Formula & Case & Method & Remark & ¹⁷O quadrupolar coupling constant C_Q [MHz] & Asymmetry parameter η of the electric field gradient tensor \\
\hline
amorphous InGaZnO4 & O atom (bonded to 2 In, 1 Ga and 1 Zn; 3.69 Å from the defect) at an O vacancy holding one H (charge +1; as H on metal; the missing O was bonded to 2 In and 1 Ga; nearest metals Ga at 1.8 Å, In at 2.2 Å, In at 3.0 Å, Ga at 3.7 Å and Ga at 3.7 Å) & DFT-r2SCAN & such values missed their lab check; a learned potential made the glass & 2.96 & 0.80 \\